Calculated properties

Within GGA-PBE, trigonal ordered Sn0.25Si0.25Ge0.5(11-20) [P3m1] (H-passivated thin film, t = 4.1 Å) is found to have an ionization potential of 5.42 eV.
Within PBE+D3(BJ), a two-dimensional (2D) nanosheet of monoclinic LiAuI4 [P21/c] (2L) is found to have a hole mass (harmonic mean over directions) of 0.748 m_e.